DFT results

Calculations on KSnH (Ama2, orthorhombic) with SCAN yield a direction-averaged hole mass m_h (harmonic mean) of 0.433 m0.
Calculations on Ti2Pt2AlSb (I-42d, tetragonal) with revTPSS yield a direction-averaged hole mass m_h (harmonic mean) of 1.484 m0.
With r2SCAN, we obtain for AgHg2GaS4 (I-42m) a direction-averaged hole mass m_h (harmonic mean) of 0.282 m0, a G_H of 17.13 GPa, a VRH-averaged elastic modulus E of 47.10 GPa, a c11 of 77.84 GPa, a c12 of 56.82 GPa and a c13 of 55.91 GPa.
With HSE06, we obtain for Zn3SiGe2P6 (C2, monoclinic) a direction-averaged hole mass m_h (harmonic mean) of 0.252 m0, a G_H of 54.85 GPa, a VRH-averaged elastic modulus E of 135.9 GPa, a ΔH_mix relative to ZnGeP2 (P-4m2) and ZnSiP2 (P-4m2) of -0.553 meV/atom, a ν (Hill average) of 0.238 and a longitudinal sound speed in the polycrystalline material of 6.402 km s⁻¹.
Calculations on RbIrTe2 (R-3m) with TASK (remark: doubtful) yield a direction-averaged hole mass m_h (harmonic mean) of 1.048 m0.
With r2SCAN, we obtain for BeZn3TeS3 (R3m, rhombohedral) a direction-averaged hole mass m_h (harmonic mean) of 0.412 m0, a G_H of 37.78 GPa, a VRH-averaged elastic modulus E of 96.80 GPa, a highest zone-center phonon frequency of the computed cell of 504.2 1/cm, a ΔH_mix relative to BeZn3Te4 (P-43m) and BeZn3S4 (P-43m) of 61.49 meV/atom and a ν (Hill average) of 0.281.
Calculations on HgB2SnO6 (R-3, rhombohedral) with PBEsol yield a direction-averaged hole mass m_h (harmonic mean) of 1.657 m0, a G_H of 39.08 GPa, a VRH-averaged elastic modulus E of 107.2 GPa, a c11 of 267.8 GPa, a c12 of 130.3 GPa and a c13 of 101.1 GPa.
With sX-LDA, we obtain for Rb2PdBr4Cl2 (I4/mmm, tetragonal) (remark: doubtful) a direction-averaged hole mass m_h (harmonic mean) of 1.234 m0.
With vdW-DF-C09, we obtain for Hf4PtS10 (C2/m, monoclinic) a direction-averaged hole mass m_h (harmonic mean) of 0.861 m0.
With r2SCAN, we obtain for KNaZnSe2 (C2/c, monoclinic) a direction-averaged hole mass m_h (harmonic mean) of 0.898 m0.
With PBEsol, we obtain for Rb3TlTa2S2Br10 (Pmm2, orthorhombic) (remark: doubtful) a direction-averaged hole mass m_h (harmonic mean) of 1.176 m0.
Calculations on a sheet of Mo4S5Se2Te (Pm) (3 layers) with rVV10 yield a direction-averaged hole mass m_h (harmonic mean) of 1.329 m0.
With LDA, we obtain for ZrHf2S6 (P-31m, trigonal) a direction-averaged hole mass m_h (harmonic mean) of 0.769 m0.
Calculations on SrPb2O2Cl2 (C2/m, monoclinic) with r2SCAN (remark: doubtful) yield a direction-averaged hole mass m_h (harmonic mean) of 2.623 m0.
Calculations on Ca2Pd2TeSeO12 (C2, monoclinic) with r2SCAN+D3(BJ)-ATM (remark: doubtful) yield a direction-averaged hole mass m_h (harmonic mean) of 4.693 m0.
With MS-B86bl, we obtain for CsHgFCl2 (P21/m, monoclinic) (remark: doubtful) a direction-averaged hole mass m_h (harmonic mean) of 2.526 m0.
Calculations on RbCdBiBrCl5 (P1, triclinic) with r2SCAN (remark: doubtful) yield a direction-averaged hole mass m_h (harmonic mean) of 6.182 m0.
Calculations on RbSrCl2Br (P4/mbm, tetragonal) with PBEsol+D3(BJ) (remark: doubtful) yield a direction-averaged hole mass m_h (harmonic mean) of 2.078 m0.
With HSE06+D3(BJ), we obtain for InSbTe2S (Cm, monoclinic) (remark: doubtful: the gap is so narrow that the bands may be inverted) a direction-averaged hole mass m_h (harmonic mean) of 0.472 m0.
Calculations on CoSb2O6 (cobalt antimonate) (P-31m, trigonal) with HLE16 (remark: not the ground state; doubtful) yield a direction-averaged hole mass m_h (harmonic mean) of 6.219 m0.
Calculations on Ga3Al2P2Sb3 (Cm, monoclinic) with r2SCAN yield a direction-averaged hole mass m_h (harmonic mean) of 0.251 m0.
Calculations on ZnAlPS (R3m, rhombohedral) with r2SCAN+D3(BJ)-ATM yield a direction-averaged hole mass m_h (harmonic mean) of 0.389 m0.
With GLLB-SC, we obtain for ZnSiP2 (C2) a direction-averaged hole mass m_h (harmonic mean) of 0.311 m0. In the lab, ZnSiP2 (I-42d) shows a hole mass of 0.4 m_e (300 K, Hall effect).
Calculations on Sr2SiO4 (strontium orthosilicate) (Fddd, orthorhombic) with PBEsol (remark: doubtful) yield a direction-averaged hole mass m_h (harmonic mean) of 2.152 m0.
With LDA, we obtain for K5AuCl4 (C2/m, monoclinic) a direction-averaged hole mass m_h (harmonic mean) of 2.073 m0.
With r2SCAN, we obtain for RbMgAgTe2 (I-4m2, tetragonal) (remark: doubtful) a direction-averaged hole mass m_h (harmonic mean) of 0.904 m0.
Calculations on a 2D form of HfZr2TiS8 (Pm, monoclinic) (1 layer) with r2SCAN+D3(BJ) yield a direction-averaged hole mass m_h (harmonic mean) of 0.253 m0.
With PBEsol, we obtain for TaNbO5 (Pmc21, orthorhombic) (remark: doubtful) a direction-averaged hole mass m_h (harmonic mean) of 4.792 m0.
Calculations on In3Ga2P4Sb (Cm, monoclinic) with PBEsol yield a direction-averaged hole mass m_h (harmonic mean) of 0.092 m0, a G_H of 35.16 GPa, a VRH-averaged elastic modulus E of 89.55 GPa, a ν (Hill average) of 0.274 and a Vickers hardness (empirical model) of 5.309 GPa.
Calculations on InAl4As4Sb (R3m, rhombohedral) with SG4 yield a direction-averaged hole mass m_h (harmonic mean) of 0.213 m0.
With r2SCAN+D3(BJ), we obtain for Ba2BiSb3O8 (Cm, monoclinic) (remark: doubtful) a direction-averaged hole mass m_h (harmonic mean) of 1.701 m0.
Calculations on AlB7Sb8 (Imm2) with TASK yield a direction-averaged hole mass m_h (harmonic mean) of 0.210 m0.